Computed values

Crystal	Symmetry	System	Method	Remark	Formation energy relative to that of off-center C on Al's site [eV]
HfAl	Cmcm, No. 63	carbon interstitial defect neighboring a missing aluminum atom (Cᵢ–V_Al), in a hole beside the vacant site	RPBE	not checked against measurements	-0.36